{"compound": "Co2Au2CuSb", "space_group": "P-6m2", "method": "SevenNet-l3i5 (machine-learned potential)", "mean atomic volume [Å3/atom]": 15.4}
{"compound": "ordered InSe0.5S0.5", "space_group": "P-6m2", "method": "DFT-LDA", "mean atomic volume [Å3/atom]": 26.4}
{"compound": "Ti2Ta2CoAl7", "space_group": "Imm2", "system": "-1.5% (001) biaxial strain", "method": "r2SCAN meta-GGA", "density of states within about 0.4 eV of the Fermi energy [states/eV per atom]": 0.483, "spin polarization near the Fermi level [%]": -6.40, "largest on-site spin moment [μ_B]": 1.303}
{"compound": "C6Al2Cl10N2S4", "space_group": "P-1", "method": "rVV10", "directional harmonic mean hole mass ⟨1/mh*⟩⁻¹ [m0]": 2.661}